Simulation summary

crystal; system; method; remark; result
near-interface O vacancy in Si₄O₅N₂/Si(001); 4.7 Å into the amorphous Si4O5N2 from interface 1, at a site bonded to 2 Si; DFT-HSE06; "one site in one model; the defect moves or rebonds away from this site; this method missed its lab check"; isotropic Si-29 hyperfine coupling constant of the atom with the largest spin density, charge state +1 -1157.4 MHz
regular Si-Si bond near the SiO₂/strained-Si₀.₅Ge₀.₅(001) interface (lattice-matched in plane to Si); 1.6 Å into the Si0.5Ge0.5 from interface 1, at a site bonded to 1 Ge + 1 O + 2 Si; DFT-HSE06; "one site in one model; this method missed its lab check"; isotropic Si-29 hyperfine coupling constant of the atom with the largest spin density, charge state +1 -301.4 MHz
Si vacancy near the interface of coherently strained Si₀.₇₅Ge₀.₂₅ on a Si(001) substrate; 0.7 Å into the Si from interface 1, at a site bonded to 4 Si; DFT-HSE06; "one site in one model; this method missed its lab check"; isotropic Si-29 hyperfine coupling constant of the atom with the largest spin density, charge state +1 -273.1 MHz
SiO₂/4H-SiC(1-100) interface with one nearby C atom replaced by Si; 0.2 Å into the amorphous SiO2 from interface 1, at a site bonded to 1 O + 3 Si; DFT-HSE06; "one site in one model; this method missed its lab check"; isotropic Si-29 hyperfine coupling constant of the atom with the largest spin density, charge state -1 -412.7 MHz
boron substituting for a threefold-coordinated silicon atom bonded to three nitrogen atoms close to the interface of SiO₂ on Si₃N₄; 6.8 Å into the amorphous Si3N4 from interface 1; DFT-HSE06; "one site in one model; this method missed its lab check"; isotropic Si-29 hyperfine coupling constant of the atom with the largest spin density, charge state -1 -202.1 MHz
V_O with 2 added H near the a-SiO₂/a-InGaZnO₄ interface; 5.6 Å into the amorphous SiO2 from interface 1; DFT-HSE06; "one site in one model; the passivant doesn't stay bonded at the defect; this method missed its lab check"; isotropic Si-29 hyperfine coupling constant of the atom with the largest spin density, charge state +3 -1321.1 MHz
near-interface hydrogen interstitial in SiO₂/Si(001) model 2; 7.3 Å into the Si from interface 1, bonded to 2 Si at charge +1, bonded to 1 Si at charge -1; DFT-HSE06; "one site in one model; this method missed its lab check"; isotropic Si-29 hyperfine coupling constant of the atom with the largest spin density, charge state 0 -118.5 MHz
near-interface N vacancy in Si₂N₂O/Si(001); 0.4 Å into the Si from interface 2, at a site bonded to 3 Si; DFT-HSE06; "one site in one model; this method missed its lab check"; isotropic Si-29 hyperfine coupling constant of the atom with the largest spin density, charge state 0 -559.0 MHz
V_Ge near the SiO₂/Si₀.₇₅Ge₀.₂₅(001) interface with Si₀.₇₅Ge₀.₂₅ coherently strained to Si; 2.1 Å into the Si0.75Ge0.25 from interface 1, at a site bonded to 1 Ge + 3 Si; DFT-HSE06; "one site in one model; this method missed its lab check"; isotropic Si-29 hyperfine coupling constant of the atom with the largest spin density, charge state +1 -270.0 MHz
Ga dangling bond (backed by three N) with Si in place of the Ga near the interface of Al2SiO5 on GaN(0001); 0.8 Å into the GaN from interface 1, the Ga face, (0001), of GaN against Al2SiO5; DFT-HSE06; "one site in one model; this method missed its lab check"; isotropic Si-29 hyperfine coupling constant of the atom with the largest spin density, charge state +1 -837.4 MHz